Simulation summary

crystal; space group; theory; remark; mixing energy relative to Al4N2AsSb and Ga4N2AsSb in the Pmm2 structure [meV per atom]
Al3GaN2AsSb; Pmm2; r2SCAN; doubtful: the cell and its end members may not have kept one structure; -91.41
Al2Ga2N2AsSb; Pmm2; r2SCAN; doubtful: the cell and its end members may not have kept one structure; -55.60